amorphous InGaZnO4, O atom (bonded to 1 In and 2 Ga; 3.26 Å from the defect) at interstitial H (charge +1; as a hydroxyl; nearest metals In at 2.6 Å, Ga at 2.7 Å, Zn at 2.7 Å, Zn at 2.8 Å and Ga at 3.0 Å) by r²SCAN (remark: such values missed their lab check; a learned potential made the glass) => ¹⁷O NMR quadrupolar coupling parameter C_Q 4.97 MHz, asymmetry parameter of the nuclear quadrupole interaction 0.28